With DFT-PBEsol, we obtain for a substitutional In impurity at the Si site (In(Si)) in tetragonal YFe2Si2 (I4/mmm) (sublattice concentration 1/10) a unit-cell parameter a of 3.935 Å, a unit-cell parameter c of 9.643 Å, a mean distance between the dopant and its 5 nearest neighbours of 2.501 Å and a per-atom volume change ΔV/V0 of 3.099 %.
Calculations on monoclinic In2Ga2AlP5 (Cm) with DFT-PBE yield a unit-cell parameter a of 6.959 Å, a cell length b of 4.018 Å and a unit-cell parameter c of 16.63 Å.
With DFT (r2SCAN), we obtain for Cd2Zn4S3Te3 (Cm) a unit-cell parameter a of 13.85 Å, a cell length b of 4.183 Å and a unit-cell parameter c of 11.81 Å.
Calculations on W3GeSi5 (Imm2) with DFT-PBE yield a unit-cell parameter a of 3.250 Å, a cell length b of 9.752 Å and a unit-cell parameter c of 7.931 Å.
Calculations on orthorhombic Mg2ZnO3 (Immm) with DFT-PBE yield a unit-cell parameter a of 3.031 Å, a cell length b of 4.276 Å, a unit-cell parameter c of 9.076 Å, a ρ of 4.574 g/cc, an average nearest-neighbour interatomic distance of 2.125 Å and a shortest nearest-neighbor distance of 2.120 Å.
Calculations on a substitutional Bi impurity at the Cd site (Bi(Cd)) in tetragonal CdHgTe2 (P-4m2) (sublattice concentration 1/8) with DFT (r2SCAN) yield a unit-cell parameter a of 4.685 Å, a unit-cell parameter c of 6.633 Å, a mean distance between the dopant and its 4 nearest neighbours of 3.048 Å and a per-atom volume change ΔV/V0 of 2.721 %.
With DFT (r2SCAN), we obtain for triclinic GaAlAs2 (P1) a unit-cell parameter a of 4.012 Å, a cell length b of 6.944 Å and a unit-cell parameter c of 6.948 Å.
With DFT-PBE, we obtain for rhombohedral In4Al3GaSe12 (R3) a unit-cell parameter a of 6.757 Å and a unit-cell parameter c of 36.22 Å.
Calculations on trigonal CdHgS2 (P3m1) with DFT-PBEsol yield a unit-cell parameter a of 4.150 Å, a unit-cell parameter c of 6.750 Å, a ρ of 6.220 g/cc, an average nearest-neighbour interatomic distance of 2.534 Å and a shortest nearest-neighbor distance of 2.528 Å.
With DFT (r2SCAN), we obtain for a substitutional Nb impurity at the Mo site (Nb(Mo)) in cubic sodium molybdate (Fd-3m) (sublattice concentration 1/4) a unit-cell parameter a of 9.099 Å, a mean distance between the dopant and its 4 nearest neighbours of 1.854 Å and a per-atom volume change ΔV/V0 of 1.067 %.
With DFT-PBEsol, we obtain for a substitutional Hf impurity at the Zr site (Hf(Zr)) in rhombohedral Zr3CN (R-3) (sublattice concentration 1/18) a unit-cell parameter a of 5.648 Å, a unit-cell parameter c of 15.78 Å, a mean distance between the dopant and its 4 nearest neighbours of 2.265 Å and a per-atom volume change ΔV/V0 of -0.219 %.
Calculations on Co substituting for Ir (site 1 of 2) in HfTiIr2Si4 (Pm) (1 in 8) with DFT-PBEsol yield a unit-cell parameter a of 4.689 Å, a cell length b of 3.845 Å, a unit-cell parameter c of 6.392 Å, a mean distance between the dopant and its 7 nearest neighbours of 2.566 Å and a per-atom volume change ΔV/V0 of -0.690 %.
Calculations on a substitutional W impurity at the Mo site (W(Mo)) (site 1 of 2) in hexagonal molybdenum mononitride (P63/mmc) (sublattice concentration 1/16) with DFT (LDA) yield a unit-cell parameter a of 2.823 Å, a unit-cell parameter c of 11.26 Å, a mean distance between the dopant and its 6 nearest neighbours of 2.112 Å and a per-atom volume change ΔV/V0 of 0.181 %.
Calculations on rhombohedral Al2NP (R3m) with DFT-PBE yield a unit-cell parameter a of 3.486 Å, a unit-cell parameter c of 17.50 Å, a ρ of 2.676 g/cc, an average nearest-neighbour interatomic distance of 2.044 Å and a shortest nearest-neighbor distance of 1.917 Å.
With DFT-PBE, we obtain for BeHg2Zn2Te5 (R3m) a unit-cell parameter a of 4.425 Å, a unit-cell parameter c of 54.79 Å, a ρ of 6.322 g/cc, an average nearest-neighbour interatomic distance of 2.669 Å and a shortest nearest-neighbor distance of 2.441 Å.
With DFT-PBEsol, we obtain for Ag substituting for Ca in SrCaAsI (Pmm2) (under +1% of biaxial strain in the (001) plane (on the ordered crystal's own axes), 25% Ag) a unit-cell parameter a of 4.880 Å, a cell length b of 4.957 Å, a unit-cell parameter c of 7.088 Å, a mean distance between the dopant and its 2 nearest neighbours of 2.450 Å and a per-atom volume change ΔV/V0 of -1.178 %.
With DFT-PBEsol, we obtain for a substitutional Ga impurity at the Co site (Ga(Co)) in trigonal CoNi2Al3 (P-3m1) (sublattice concentration 1/6) a unit-cell parameter a of 4.056 Å, a unit-cell parameter c of 4.971 Å, a mean distance between the dopant and its 8 nearest neighbours of 2.598 Å and a per-atom volume change ΔV/V0 of 1.813 %.
With DFT-PBEsol, we obtain for a substitutional Mg impurity at the Sc site (Mg(Sc)) in O3-NaScO2 (sublattice concentration 1/7) a unit-cell parameter a of 3.138 Å, a unit-cell parameter c of 16.22 Å, a mean distance between the dopant and its 6 nearest neighbours of 2.146 Å and a per-atom volume change ΔV/V0 of -0.568 %.
Calculations on a substitutional In impurity at the Sn site (In(Sn)) (site 1 of 4) in trigonal Sn4Ge9Si3 (P3m1) (dopant: In, 8.33%) with DFT-PBEsol yield a unit-cell parameter a of 4.118 Å, a unit-cell parameter c of 27.26 Å, a mean distance between the dopant and its 4 nearest neighbours of 2.585 Å and a per-atom volume change ΔV/V0 of -0.124 %.
Calculations on orthorhombic HfTi3O8 (Cmmm) with DFT-PBEsol yield a unit-cell parameter a of 6.551 Å, a cell length b of 6.592 Å and a unit-cell parameter c of 6.026 Å.
With DFT (LDA), we obtain for a substitutional Bi impurity at the S site (Bi(S)) in orthorhombic Au3TaS2Te2 (Cmm2) (ε_biaxial = -0.8%, strain plane (010) in the ordered-cell basis, Bi doping level 12.5%) a unit-cell parameter a of 8.106 Å, a cell length b of 8.772 Å, a unit-cell parameter c of 5.881 Å, a mean distance between the dopant and its 4 nearest neighbours of 2.770 Å and a per-atom volume change ΔV/V0 of 0.260 %.
With DFT (r2SCAN), we obtain for monoclinic Zn3Al2SnO8 (Cm) a unit-cell parameter a of 17.16 Å, a cell length b of 3.188 Å and a unit-cell parameter c of 5.505 Å.
With DFT (r2SCAN), we obtain for W substituting for V in TaVO5 (Pnma) (1 in 4) a unit-cell parameter a of 12.03 Å, a cell length b of 5.588 Å, a unit-cell parameter c of 7.026 Å, a mean distance between the dopant and its 4 nearest neighbours of 1.776 Å and a per-atom volume change ΔV/V0 of 2.041 %.
Calculations on orthorhombic cadmium germanium arsenide (Amm2) with DFT-PBE yield a unit-cell parameter a of 8.482 Å, a cell length b of 8.387 Å and a unit-cell parameter c of 12.08 Å.